* YWO4 (Cmmm): HSE volume 13 Å³ per atom
* LuIn3O6 (Ia-3, No. 206): r²SCAN volume 13 Å³ per atom
* TlBiO3 (R-3, No. 148): vdW-DF3-opt2 volume 19 Å³ per atom
* InSn4Te2 (R-3m, No. 166): r²SCAN volume 35 Å³ per atom
* Sr2La2O5 (R-3m, No. 166): r2SCAN+rVV10 volume 17 Å³ per atom
* silicon mononitride (P-3m1, No. 164): HSE volume 14 Å³ per atom
* Mg3In4N6 (P-3m1): r²SCAN volume 14 Å³ per atom
* BaPd2Se3 (P41212, No. 92): r²SCAN volume 27 Å³ per atom